First-principles data

When Gd5Ru2O12 (C2/m) is calculated with r²SCAN, the shear modulus is 69 GPa and the Young's modulus E is 182 GPa. We ran r2SCAN+rVV10 on BaGe2P2 (P42mc) and found that its shear modulus is 36 GPa and its Young's modulus E is 89 GPa. When ZnAlON (Pca21) is calculated with r2SCANh (remark: without LO-TO splitting), the highest Γ-point phonon frequency is 772 cm⁻¹. We ran r²SCAN on Y3SnN2 (P63/mmc, No. 194) and found that its shear modulus is 77 GPa and its Young's modulus E is 189 GPa.